Calculated properties

When gaseous WOCl4(C2H4)⁻ (doublet, anion of: tetrachloro(ethylene)oxotungsten) is calculated with ωB97X-D3(BJ), the distance between W and O is 1.669 Å, the tungsten–chlorine distance (centre to ligand) is 2.361 Å, the shortest centre–ligand W–C bond distance is 3.232 Å, the longest centre–ligand distance r_max(W–C) is 3.239 Å, the smallest C2H4-W-Cl angle is 76 degrees and the largest C2H4-W-Cl angle is 79 degrees.

When the gas-phase transition state leading from WCl5 + HOSiH2OSiH2OH to W(OSiH2OSiH2OH)Cl4 + HCl (doublet path; path: proton relay through the neighboring OH; second reactant: a molecular model of a pair of neighbouring silanols; surface modeled: silica) is calculated with ωB97X-D3(BJ), the r_W–O (forming bond) is 1.95 Å, the Mayer bond order of the incipient W···O bond is 0.81, the r_H–Cl (forming bond) is 1.85 Å, the Mayer bond order of the incipient H···Cl bond is 0.27, the r_H–O (forming bond) is 1.01 Å and the Mayer bond order of the incipient H···O bond is 0.83.

When gaseous WO2⁻ (doublet, anion of: tungsten dioxide) is calculated with ωB97X-D3(BJ), the tungsten–oxygen distance (centre to ligand) is 1.728 Å and the θ_O-W-O is 117 deg.

When gaseous W(O)Me2 (name: dimethyloxotungsten) is calculated with ωB97X-D3(BJ) (remark: a ground state's spin is unsure), the distance between W and O is 1.688 Å, the tungsten–carbon distance (centre to ligand) is 2.135 Å, the θ_C-W-C is 119 deg and the C–W–O interatomic angle is 120 deg.

We ran ωB97X-D3(BJ) on gaseous WO2Cl (name: chlorodioxotungsten) and found that its tungsten–oxygen distance (centre to ligand) is 1.696 Å, its distance between W and Cl is 2.270 Å, its Cl–W–O interatomic angle is 120 deg and its θ_O-W-O is 111 deg.

We ran B3LYP-D4/C-PCM on transition state 2 for aqueous-phase rupture of the W–O bond by HF plus H3O⁺ in a WO2(OH)-OWO2OH cluster representing WO3 (3 further explicit waters, etchant at 1 mol/L, its parts already together, a path on which the metal first binds the new group; at this point: H transfer) and found that its W–O(leaving group) distance is 1.963 Å and its unsigned wavenumber of the imaginary mode is 570 cm^-1.

When gaseous WO2F (name: fluorodioxotungsten) is calculated with ωB97X-D3(BJ), the tungsten–oxygen distance (centre to ligand) is 1.697 Å, the distance between W and F is 1.873 Å, the F–W–O interatomic angle is 120 deg and the θ_O-W-O is 111 deg.

We ran ωB97X-D3(BJ) on gaseous WOF4(AsH3)⁺ (doublet, cation of: (arsine)tetrafluorooxotungsten) and found that its distance between W and O is 1.657 Å, its shortest centre–ligand W–F bond distance is 1.825 Å, its longest centre–ligand distance r_max(W–F) is 1.911 Å, its distance between W and As is 3.904 Å, its As-W-F bond angle (min.) is 37 deg and its largest angle subtended at W by As and F is 129 deg.